La2ZnO4 (Cmce)
functional: HSE
calculated band gap: 3.28 eV

CrN16Pt7 (R-3)
functional: HSE
calculated band gap: 0.00 eV

C3N6Sc2 (R-3c)
functional: HSE
calculated band gap: 4.71 eV

Ca2GeO4 (Pnma)
functional: HSE
calculated band gap: 5.46 eV

KScTe2 (R-3m)
functional: r2SCAN+rVV10
calculated band gap: 1.08 eV

brookite TiO2 (Pbca)
functional: HSE
calculated band gap: 3.91 eV
observed: band gap = 3.2 eV (brookite, direct)

HeHf2Lu2O7 (Fd-3m)
functional: DD-r2SCANH with spin-orbit coupling
calculated band gap: 7.38 eV

Ga7InO12 (P-1)
functional: HSE
calculated band gap: 3.94 eV